First-principles data

compound	symmetry	case	method	remark	result
diamond cubic Si	Fd-3m	Fe on Si's site, net spin 4 μB at charge 0 and 5 μB at charge -1	r2SCAN	the spin is unsure	ΔQ (0/-1) 1.20 amu^½ Å; maximum atomic displacement between charge states 0 and -1 0.07 Å
amorphous SiO2 with 4.1 OH per 100 Å² of surface	-	tetrakis(tert-butoxo)hafnium adsorbed on a full inhibitor layer of (dimethylamino)trimethylsilane (bound by SiMe3(NMe2) + H* → SiC3H9* + C2H7N; 2.8 per nm²), less one molecule per cell,, 1.45 nm² of surface per supercell	HSE06-D3(BJ)//r2SCAN+rVV10	not checked against measurements; one patch of a glass that a learned potential made; the slab has a lower form	E_ads of the molecule (negative = bound) -1.01 eV
Mg substituting for Al at the Σ5 (210)[001] symmetric tilt grain boundary in L1_2-Al3Sc	-	preferred segregation site, areal solute density 1/1.12 nm⁻²	r2SCAN	-	minimum Mg-Al distance from the solute 2.80 Å; minimum Mg-Sc distance from the solute 2.99 Å; Mg solute Voronoi volume 18.2 Å3
amorphous Si3N4 with 4.3 NH2 and 4.3 NH per nm²	-	reaction N-H* + Si2Cl6 → N-Si(SiCl3)Cl2* + HCl, 1.16 nm² cell, gas at 10 Pa	transition-state theory on ωB97M-V//r2SCAN+rVV10	r2SCAN+rVV10 missed its lab check on sticking probabilities; includes a surface proton's move; its edge-sharing tetrahedra may be unusually reactive; one patch of a glass that a learned potential made; the slab has a lower form	activation energy for reaction out of the adsorbed state from the Arrhenius equation at 250 °C 0.72 eV; log10 k_fwd (k_fwd in s⁻¹, adsorbed reactant) at 250 °C 5.5
H/Ni(111) with 1.6 H atoms nm⁻² adsorbed on the originally clean surface	-	periodic surface cell, 0.62 nm² in area	r2SCAN+rVV10	this method missed its lab check on level shifts	electron work function 4.96 eV; ΔWF vs. unmodified surface 0.02 eV
orthorhombic Pd2 Si1 Y1	Pnma, orthorhombic	r²SCAN geometry, cell setting with c < b < a	PBEsol + Boltzmann transport with a constant relaxation time	the same calculation in r2SCAN missed its lab check on Hall coefficients for a constant mean free path; so anisotropic that a polycrystal's value can lie far from the mean	normal Hall coefficient at 295 K (low field along a, negative for n-type conduction) -10.7 ×10⁻¹⁰ m³/C; ordinary RH (B ∥ b, B → 0, 295 K) 0.315 ×10⁻¹⁰ m³/C; low-field ordinary Hall coefficient RH at 295 K for B ∥ c -6.21 ×10⁻¹⁰ m³/C; low-field ordinary Hall constant at 295 K, averaged over field directions (positive if hole-like) -5.52 ×10⁻¹⁰ m³/C
amorphous InGaZnO4 with a low mass density of 5.24 g cm⁻³	-	O atom (bonded to 2 In and 2 Zn; 3.12 Å from the defect) at an O vacancy (charge +2; the missing O was bonded to 1 In, 1 Ga and 1 Zn; nearest metals Zn at 2.2 Å, Ga at 3.0 Å, Zn at 3.4 Å, In at 3.4 Å and Zn at 3.4 Å)	r2SCAN	not checked against measurements; a learned potential made the glass; the structure isn't a minimum in HSE06; includes a lasting rearrangement of the glass; without the cell's charged background, about 0.2 eV higher per unit of positive charge; with the core hole its sign may differ	O 1s XPS binding energy shift (initial-state approximation) referenced to the mean of all O sites in the defect-free film 0.33 eV; change in the atom's initial-state O 1s binding energy on introducing the defect -0.01 eV
monoclinic HfO2	P21/c	Y on Hf's site, net spin 1 μB at charge 0 and 0 μB at charge -1	HSE06	the same atoms are lower as another defect; the host also self-traps holes; from an extrapolated curve; such barriers missed their lab check, and real ones can be far lower	classical hole trapping barrier from configuration-coordinate potential energy curves, defect charge -1 before capture 0.07 eV; Marcus hole-capture barrier, q = -1 0.09 eV